Simulation summary

crystal	system	functional	remark	result
alpha-quartz silicon(IV) oxide	C<sub>Si</sub>-Na<sub>i</sub>, charge 0, C1 symmetry, local vibrational mode: the highest of 2, mainly a stretch of O-C	HSE06 at r2SCAN's lattice	its lab check passed, but had no case like this	harmonic wavenumber 1387 cm-1
H-terminated Si(100)-(2×1) (one H per dimer atom)	band of the symmetric C-H stretch of CH3 bonded to Al (2 modes per cell) at the reacting site after the step Si-H* + AlMe3 → Si-AlMe2* + CH4, computational cell 1.2 nm² in area	PBEsol	the product may have lower forms	harmonic wavenumber (intensity-weighted mean) 2934 cm-1